DFT results

With PET-OMAD-S (machine-learned potential), we obtain for Al2PAs in No. 160 (ε_biax = -0.8% in the (10-10) plane) an E(ε) − E(0) of 1.339 meV per atom and an average in-plane normal stress (+ tensile, − compressive) of -1.206 GPa.
With PET-MAD-S 1.6+D3(BJ) (machine-learned potential), we obtain for C5H5FAtN in No. 11 (remark: without LO-TO splitting) a highest Γ-point phonon frequency of 3215 1/cm.
With M06-SX, we obtain for sudovikovite (PtSe2) (+1% [11-20] uniaxial strain) a density of states within about 0.2 eV of the Fermi energy of 0.044 states/eV per atom.
With PBEsol+D3(BJ), we obtain for K2CdCl4 in No. 12 a conduction-band effective mass of 0.42 m_e.
Calculations on HfO2 in No. 60 (ε = +1.5% along [001], all other strain components zero) with GW (G0W0@r2SCAN) yield a calculated E_gap of 6.62 eV. Measurements on unstrained HfO2 (phase not stated) find a band gap of 5.8 eV.
With r2SCAN+D3(BJ), we obtain for Ga3Se2S in No. 156 (at p = 3 GPa) an elastic stiffness constant C33 of 75.02 GPa, an elastic stiffness constant C44 of 20.68 GPa and a Poisson's ratio νH in the Hill approximation of 0.268.
With PBE0, we obtain for C3H20N4S10 in No. 42 (at p = 1 GPa) a calculated E_gap of 3.20 eV.
With SevenNet-l3i5 (machine-learned potential), we obtain for Pt4RhCu5 in No. 12 an average volume per atom of 13.7 Å3/atom.
With PBEsol, we obtain for Li3AsO4 in No. 218 (ε_biax = -1.5% in the (001) plane) a reciprocal of the direction-averaged inverse hole effective mass of 1.708 m_e, a median photon energy hν for optical transitions of 9.700 eV, an E(ε) − E(0) of 2.581 meV per atom and an average in-plane normal stress (+ tensile, − compressive) of -2.395 GPa.
Calculations on Cd3Zn5S4Se4 in P3m1 (at 4 GPa) with HSE06 yield a conduction-band effective mass of 0.17 m_e.
With MS-PBEl, we obtain for MgZr3C in No. 221 a density of states within about 0.2 eV of the Fermi energy of 0.510 states/eV per atom.
With RPA@r2SCAN, we obtain for AsSb in P63/mmc a heat of formation of 0.18 eV/atom.
Calculations on Mg2RuFeO6 in No. 146 (ordered R3 structure with 23% unlike-atom pairs) with HSEsol (remark: doubtful: the run may have ended in a false, metastable or unconverged electronic or spin state) yield a calculated E_gap of 2.23 eV.
Calculations on V2MnGa in No. 40 with AM05 (remark: doubtful: it includes the strain energy of another functional's geometry) yield a heat of formation of -0.29 eV/atom.
Calculations on InGa2TeSe2 in P3m1 (-2% biaxial strain in the (0001) plane) with PET-OMAD-S+D3(BJ) (machine-learned potential) yield an average volume per atom of 25.3 Å3/atom.
With TPSS, we obtain for Na3AlF6 in No. 139 a calculated Eg (direct) of 5.771 eV.
With PBEsol, we obtain for Ti8MgPdZn2 in No. 139 an elastic stiffness constant C33 of 137.6 GPa, an elastic stiffness constant C44 of 84.12 GPa, a Poisson's ratio νH in the Hill approximation of 0.335, a longitudinal wave velocity of the polycrystalline aggregate of 5.622 km s⁻¹, a S-wave velocity of the polycrystalline material of 2.801 km s⁻¹ and a Debye temperature ΘD from the average sound velocity of 370.4 K.
Calculations on Ba6AlPbSb in No. 174 with r²SCAN yield an average volume per atom of 43.9 Å3/atom.
Calculations on DyCu2Si2 in I4/mmm with PBEsol yield an a of 3.925 Å, a lattice constant c of 9.934 Å, a crystallographic density Dx of 7.504 g/cm³ and an avg. NN distance rNN of 2.482 Å. Experimentally, it has a = 3.965, c = 9.962 Å (ThCr2Si2 type, powder, 300 K, X-ray diffraction).
Calculations on Mg2MnSe3 in No. 44 with PBEsol yield a lowest Γ-point phonon frequency excluding acoustic modes (imaginary reported as negative) of 59.32 1/cm.
With r²SCAN, we obtain for Ni3Tl2SeS in R3m (on the lattice of Pd3Tl2SeS) a density of states within about 0.2 eV of the Fermi energy of 0.869 states/eV per atom, an elastic stiffness constant C11 of 26.80 GPa, an elastic stiffness constant C12 of 22.38 GPa, an elastic stiffness constant C13 of 11.83 GPa, an elastic stiffness constant C33 of 22.90 GPa and an elastic stiffness constant C44 of 15.56 GPa.
Calculations on WTiS4 in P-6m2 with PBEsol+DMFT yield a largest long-lived d-shell local moment in the paramagnetic state of 0.099 Bohr magnetons, a maximum short-time (τ = 0) d-shell moment of 1.473 Bohr magnetons and a mass enhancement m*/m of 1.076.
Calculations on AlN in No. 225 (-1% [110] uniaxial strain) with PET-MAD-S 1.6 (machine-learned potential) yield an E(ε) − E(0) of 1.319 meV per atom and an axial stress under uniaxial loading (tensile positive) of -5.133 GPa.
Calculations on PbOsF6 in R-3 with HSE06 yield a magnetic moment of 0.25 μB per atom.
Calculations on Ta2Ag in No. 69 with r²SCAN yield an average volume per atom of 17.7 Å3/atom.
With r²SCAN, we obtain for MnP-type MoAs in No. 62 (+1.5% [010] uniaxial strain) an a of 6.012 Å, a cell length b of 3.431 Å, a lattice constant c of 6.351 Å, a crystallographic density Dx of 8.665 g/cm³, an avg. NN distance rNN of 2.536 Å and a minimum distance from As to its nearest neighbors of 2.536 Å.
With r²SCAN, we obtain for Rb2MgCl2Br2 in No. 139 a bulk modulus K of 22 GPa.
Calculations on HfGeO4 in No. 141 with r²SCAN yield a lowest Γ-point phonon frequency excluding acoustic modes (imaginary reported as negative) of 115.4 1/cm.
With r2SCAN-L, we obtain for SrSnP2O8 in No. 12 (remark: doubtful) a reciprocal of the direction-averaged inverse hole effective mass of 2.134 m_e.
With PBEsol, we obtain for HfZrSbP in P-6m2 (remark: without LO-TO splitting) a highest Γ-point phonon frequency of 385 1/cm.
Calculations on NiTaF6 in No. 225 with PBEsol (remark: doubtful) yield an average volume per atom of 16.4 Å3/atom.
With GLLB-SC, we obtain for NaLi2Rh3S6 in No. 148 (-0.8% [0001] uniaxial strain) a conduction-band effective mass of 0.61 m_e.